DFT results

| Crystal | Case | Theory | Remark | Transition-state energy (relative to the separated reactants) [eV] | Activation barrier (from the adsorbed state) [eV] | Shift of the transition-state energy by the inhibitor (inhibited less uninhibited surface, each at its best site) [eV] | Reaction energy (from the separated reactants to the adsorbed products) [eV] | Reaction energy (from the separated reactants to the separated products) [eV] |
|---|---|---|---|---|---|---|---|---|
| methylated amorphous SiO2 (a model of SiOCH), with 2.8 Si-CH3 and 1.4 OH per nm² | reaction O-H* + HfCl4 → O-HfCl3* + HCl at a full inhibitor layer of acetic acid (bound by AcOH + OH* → C2H3O2* + H2O; 0.7 per nm²), 1.45 nm² cell | optB88-vdW//r²SCAN+rVV10 | not checked against measurements; one patch of a glass that a learned potential made; the slab may have a lower form | 0.11 | 1.20 | 0.50 | -0.11 | 0.17 |